Computed values

transition-state theory on r2SCAN+rVV10 gives the reaction [C2H3O2]* + AlMe3 → Me* + [C2H3O2]AlMe2* (AlMe3 = trimethylaluminium) at a full inhibitor layer of acetic acid (bound by AcOH + OH* → C2H3O2* + H2O; 5.4 per nm²) on OH-terminated amorphous Al2O3 (7.2 OH nm⁻²) (1.11 nm² supercell, gas pressure 10 Pa) (remark: not checked against measurements; from a constrained structure, not a true saddle; one patch of a glass that a learned potential made; the reference layer relaxed to a lower form; the slab has a lower form; with estimated vibrations) a log10 of the forward prefactor in s⁻¹ at 250 °C, with the adsorbed state as the initial state of 13.1 and a log10 of the rate constant from the adsorbed state in s⁻¹ at 250 °C of -6.1.